Simulation summary

interstitial H in amorphous Ga2O3, mean over samples by r2SCAN + transition-state theory (remark: a learned potential made the glass; the activation energy is too high, to judge by measurements) -> log10 of the defect's diffusivity in cm²/s (charge +1, at 100 °C) -17.8, log10 of the defect's diffusivity in cm²/s (charge +1, at 200 °C) -14.4, log10 of the defect's diffusivity in cm²/s (charge +1, at 300 °C) -12.2, log10 of the defect's diffusivity in cm²/s (charge +1, at 400 °C) -10.6
interstitial H in non-crystalline Sn-Zn oxide of metal ratio Sn:Zn = 1:1, model 1 (155 atoms/cell) by DD-PBE0 + transition-state theory with r2SCAN prefactors (remark: a learned potential made the glass; the activation energy is too high, to judge by measurements on In-Ga-Zn oxides) -> log10 of the defect's diffusivity in cm²/s (charge +1, at 100 °C) -20.2, log10 of the defect's diffusivity in cm²/s (charge +1, at 200 °C) -16.2, log10 of the defect's diffusivity in cm²/s (charge +1, at 300 °C) -13.5, log10 of the defect's diffusivity in cm²/s (charge +1, at 400 °C) -11.6
vacant O site in amorphous In–Ga–Zn oxide (In:Ga:Zn = 1:4:1), model 6 (174 atoms/cell) by HISS + transition-state theory with r2SCAN prefactors (remark: a learned potential made the glass; not checked against measurements; corrected for the glass's own relaxation) -> log10 of the defect's diffusivity in cm²/s (at 100 °C, Fermi level at the conduction band minimum, with trapping at charge 0) -43.4, log10 of the defect's diffusivity in cm²/s (at 200 °C, Fermi level at the conduction band minimum, with trapping at charge 0) -34.6, log10 of the defect's diffusivity in cm²/s (at 300 °C, Fermi level at the conduction band minimum, with trapping at charge 0) -28.9
interstitial H in non-crystalline Ga-Zn oxide of metal ratio Ga:Zn = 5:1, model 6 (174 atoms/cell) by HSE06 + transition-state theory with r2SCAN prefactors (remark: a learned potential made the glass; the activation energy is too high, to judge by measurements) -> log10 of the defect's diffusivity in cm²/s (charge +1, at 100 °C) -24.4, log10 of the defect's diffusivity in cm²/s (charge +1, at 200 °C) -19.4, log10 of the defect's diffusivity in cm²/s (charge +1, at 300 °C) -16.1
interstitial H in amorphous In-W oxide (In:W = 14:1), 156-atom sample no. 2 by DD-PBE0 + transition-state theory with r2SCAN prefactors (remark: a learned potential made the glass; the activation energy is too high, to judge by measurements on In-Ga-Zn oxides) -> log10 of the defect's diffusivity in cm²/s (charge +1, at 100 °C) -14.8, log10 of the defect's diffusivity in cm²/s (charge +1, at 200 °C) -11.9, log10 of the defect's diffusivity in cm²/s (charge +1, at 300 °C) -10.0, log10 of the defect's diffusivity in cm²/s (charge +1, at 400 °C) -8.7
H_i in a-In-Ga-Zn-O (In:Ga:Zn = 1:3:2), model 3 (168 atoms/cell) by DD-PBE0 + transition-state theory with r2SCAN prefactors (remark: a learned potential made the glass; the activation energy is too high, to judge by measurements) -> log10 of the defect's diffusivity in cm²/s (at 100 °C, Fermi level at the conduction band minimum, with trapping at charge -1) -23.0
interstitial H in non-crystalline In-Ti oxide of metal ratio In:Ti = 5:1, model 2 (155 atoms/cell) by r2SCAN + transition-state theory (remark: a learned potential made the glass; the activation energy is too high, to judge by measurements on In-Ga-Zn oxides) -> log10 of the defect's diffusivity in cm²/s (charge +1, at 100 °C) -19.7, log10 of the defect's diffusivity in cm²/s (charge +1, at 200 °C) -15.5, log10 of the defect's diffusivity in cm²/s (charge +1, at 300 °C) -12.9, log10 of the defect's diffusivity in cm²/s (charge +1, at 400 °C) -10.9
interstitial H in non-crystalline In-Sn oxide of metal ratio In:Sn = 5:1, model 5 (155 atoms/cell) by HISS + transition-state theory with r2SCAN prefactors (remark: a learned potential made the glass; the activation energy is too high, to judge by measurements on In-Ga-Zn oxides) -> log10 of the defect's diffusivity in cm²/s (charge +1, at 100 °C) -19.3, log10 of the defect's diffusivity in cm²/s (charge +1, at 200 °C) -15.4, log10 of the defect's diffusivity in cm²/s (charge +1, at 300 °C) -13.0, log10 of the defect's diffusivity in cm²/s (charge +1, at 400 °C) -11.3
H_i in a-In-Ga-Zn-O (In:Ga:Zn = 5:1:3), model 2 (168 atoms/cell) by HSE06 + transition-state theory with r2SCAN prefactors (remark: a learned potential made the glass; the activation energy is too high, to judge by measurements) -> log10 of the defect's diffusivity in cm²/s (charge +1, at 100 °C) -21.6
oxygen vacancy (V_O) in amorphous InGaZnO4 quenched at 270 K/ps, model 8 (168 atoms/cell) by HSE06 (relaxed in HSE06) + transition-state theory with r2SCAN prefactors (remark: a learned potential made the glass; not checked against measurements; corrected for the glass's own relaxation) -> log10 of the defect's diffusivity in cm²/s (at 100 °C, Fermi level at the conduction band minimum, with trapping at charge 0) -18.3, log10 of the defect's diffusivity in cm²/s (at 200 °C, Fermi level at the conduction band minimum, with trapping at charge 0) -14.6, log10 of the defect's diffusivity in cm²/s (at 300 °C, Fermi level at the conduction band minimum, with trapping at charge 0) -12.3, log10 of the defect's diffusivity in cm²/s (at 400 °C, Fermi level at the conduction band minimum, with trapping at charge 0) -10.7
H_i in a-In-Ga-Zn-O (In:Ga:Zn = 1:2:1), averaged over samples by HISS + transition-state theory with r2SCAN prefactors (remark: a learned potential made the glass; the activation energy is too high, to judge by measurements) -> log10 of the defect's diffusivity in cm²/s (charge +1, at 100 °C) -18.3, log10 of the defect's diffusivity in cm²/s (charge +1, at 200 °C) -14.8, log10 of the defect's diffusivity in cm²/s (charge +1, at 300 °C) -12.5, log10 of the defect's diffusivity in cm²/s (charge +1, at 400 °C) -10.9
interstitial H in amorphous In-Ga-Zn oxide (In:Ga:Zn = 10:1:1), 177-atom sample no. 2 by r2SCAN + transition-state theory (remark: a learned potential made the glass; the activation energy is too high, to judge by measurements) -> log10 of the defect's diffusivity in cm²/s (charge +1, at 100 °C) -18.2, log10 of the defect's diffusivity in cm²/s (charge +1, at 200 °C) -14.7, log10 of the defect's diffusivity in cm²/s (charge +1, at 300 °C) -12.4, log10 of the defect's diffusivity in cm²/s (charge +1, at 400 °C) -10.8